Calculated properties

A C atom (in C7H13N2Zr; bonded to H, 2 C and Zr; one of 5 alike) of the adsorbed product of the step O-Zr(C5H5)(NMe2)2* + NH3 → O-Zr(C5H5)(NH2)(NMe2)* + HNMe2 (earlier: ZrCp(NMe2)3 binds at O-H and loses NMe2 as HNMe2) on OH-terminated α-cristobalite SiO2(101) bearing 4.9 single Si–OH groups per square nanometer (adsorbed at a surface density of 0.61 × 10¹⁴ per cm²) was studied in r2SCAN ΔSCF on r2SCAN+rVV10 geometries (remark: not checked against measurements; the product may have lower forms), where its core-level C 1s binding-energy shift (relative to C bonded to H, 2 C and Zr in gaseous ZrCp(NMe2)3) equals 0.39 eV, its initial-state part of the C 1s shift (relative to C bonded to H, 2 C and Zr in gaseous ZrCp(NMe2)3) equals 0.82 eV and its final-state (screening) part of the C 1s shift (relative to C bonded to H, 2 C and Zr in gaseous ZrCp(NMe2)3) equals -0.43 eV.